Computed values

1. Cs2TlBiCl6 in R-3: r²SCAN+rVV10 mass density 4.20 g/cm³, decomposition energy ΔE_d (compound minus competing phases) 18 meV/atom, E_coh per atom 3.16 eV atom⁻¹
2. caesium thorate in C2/m: DFT (r2SCAN) mass density 6.75 g/cm³, decomposition energy ΔE_d (compound minus competing phases) -6 meV/atom, E_coh per atom 5.33 eV atom⁻¹ [experiment: Cs2ThO3 (cubic): density = 6.349 g/cm³ (theoretical (X-ray) density)]
3. Pd₂Cu₂Zn₃Sn in R3̄m: DFT (PBEsol) mass density 9.58 g/cm³, D(E_F) 0.30 per eV per atom
4. ScZrN in R3m: DFT (r2SCAN) mass density 5.16 g/cm³, decomposition energy ΔE_d (compound minus competing phases) 95 meV/atom, E_coh per atom 6.20 eV atom⁻¹, D(E_F) 0.44 per eV per atom
5. Y₃In₅ in Cmcm: DFT (r2SCAN) mass density 6.77 g/cm³, decomposition energy ΔE_d (compound minus competing phases) -28 meV/atom, E_coh per atom 3.66 eV atom⁻¹, D(E_F) 0.48 per eV per atom
6. Zr2CuH in I-4m2: DFT (r2SCAN) mass density 6.73 g/cm³, decomposition energy ΔE_d (compound minus competing phases) 54 meV/atom, E_coh per atom 4.67 eV atom⁻¹, D(E_F) 1.03 per eV per atom
7. LaCuO₃ in Pnma: DFT (r2SCAN) mass density 6.59 g/cm³, decomposition energy ΔE_d (compound minus competing phases) 52 meV/atom, E_coh per atom 5.48 eV atom⁻¹
8. ordered In₀.₅Ga₀.₅S in R3m: r²SCAN+rVV10 mass density 4.32 g/cm³, decomposition energy ΔE_d (compound minus competing phases) 48 meV/atom, E_coh per atom 3.65 eV atom⁻¹